Calculations on SrCaCu2F8 (I-4) with r2SCAN yield a computed maximum gap around the Fermi energy of 2.993 eV and a computed E_gap (HOMO-LUMO) of 1.856 eV.
Calculations on a neutral Hf-on-Ta antisite in HfTa2Nb2C5 (C2/m) (30-atom cell, from the pure elements) with PET-OMat-S (machine-learned potential) yield a defect formation energy of -0.83 eV.
With PBEsol, we obtain for the cubic V (001) surface (Fd3̄m) (6.3 Å slab) a near-Fermi-level density of states (DOS, window half-width ≈ 0.2 eV) of 0.983 states/eV per atom.
With optB88-vdW, we obtain for Ni incorporated on the Ru sublattice in tetragonal V₃Mo₂Ru (P4/mmm) (1-in-4 replacement) a near-Fermi-level density of states (DOS, window half-width ≈ 0.4 eV) of 0.830 states/eV per atom.